Computed values

potassium cuprate(III) (KCuO2) [Cmcm] (temperature: 300) was studied in Boltzmann equation in r2SCAN+U, where its mean lattice thermal conductivity at 300 K by the Boltzmann equation in r2SCAN+U equals 6.26 W/(m K), its lattice thermal conductivity in r2SCAN+U at 300 K in the worst direction equals 2.09 W/(m K), its ratio of the lattice thermal conductivity in r2SCAN+U at 300 K in the best direction to that in the worst equals 6.4, its mean width of the phonons, as a share of their frequency, in r2SCAN+U at 300 K equals 2.5 % and its share of the lattice thermal conductivity that is tunnelling between modes at 300 K by the Boltzmann equation in r2SCAN+U equals 4.10 %. NiWB2O7 [P1] was studied in r2SCAN+U, where its calculated band gap equals 3.03 eV. Within rev-vdW-DF2, IrC3O3Cl [Pma2] is found to have a net moment of 0.00 μB/atom. Within r2SCAN, Cd2Te3O8 [P1] is found to have an energy of formation of -1.17 eV/atom. Within r2SCAN+rVV10, quasi-harmonic to first order, GeSi3S8 [P-4] is found to have a mean linear thermal expansion at 300 K by r2SCAN of 9.9 10⁻⁶/K, a mean linear thermal expansion from 300 to 1000 K by r2SCAN of 10.8 10⁻⁶/K, a mean Grüneisen parameter at 300 K by r2SCAN of 0.55 and a thermal pressure coefficient at 300 K by r2SCAN of 0.85 MPa/K. HfNiGe [F-43m] was studied in HSE06, where its calculated least direct gap equals 1.69 eV. the ScPtAl(100) surface [Pnma] was studied in r2SCAN, where its work function equals 3.02 eV. Within r2SCAN+U, K2Co2(SO4)3 [P2_1] is found to have an energy of formation of -1.77 eV/atom.